Simulation summary

zincblende GaP, (O_P + N_P) complex, charge 0, spin 1/2, about Cs symmetry, nucleus: P with 4 Ga at 2.35 to 2.43 Å, 2.43 Å from the atom with the most spin, mean of 2 alike by r²SCAN on HSE06 geometries (remark: the isotropic part lacks core polarization) -> isotropic ³¹P hyperfine coupling constant 149 MHz, dipolar ³¹P hyperfine coupling T (A∥ = A_iso + 2T) 20.7 MHz